DFT results

Within harmonic transition-state theory on rev-vdW-DF2, the loss of one H atom from adsorbed Si₂H₆ to the Mo(110) surface, leaving SiH₃SiH₂* and H*, at a chlorine precoverage of 8.9 atoms per nm² (1.12 nm² of surface per periodic cell) (remark: this method missed its lab check on clean surfaces' barriers; the layer rearranges into a higher form than its reference, and a lower one may exist; an adsorbed state may be short-lived; the barrier may be far too high, as the top wasn't joined to the reactant; getting through the layer probably has a higher barrier; no saddle, as the path falls straight to the products) is found to have a log10 of the backward rate constant in s⁻¹ (300 °C, per site at unit coverages) of 7.5.